First-principles data

formula & theory & remark & n-type Schottky barrier height [eV] & p-type Schottky barrier height [eV] \\
\hline
P4/mmm FePt(001) on F-43m ZnS(100), fit 2 & r²SCAN+rVV10 with HSE06 band edges & this method failed a lab check: a barrier's change between two metals on one substrate & 1.80 & 1.60 \\